In4ZnMg3As4Se4 (R3m, No. 160); DFT (LDA) (remark: doubtful: it includes the strain energy of another functional's geometry); alloy formation enthalpy from the R3m parent compounds ZnInAsSe and MgInAsSe 1.143 meV per atom